First-principles data

HfSn3Si2Ge2O16 in Pmm2, No. 25 by DFT-PBE -> density 6.400 g/cm³, mean distance to the nearest neighbour 1.887 Å, lattice constant a 6.460 Å, lattice constant b 6.580 Å, lattice constant c 6.056 Å, mean distance from Sn to its 6 nearest neighbours 2.065 Å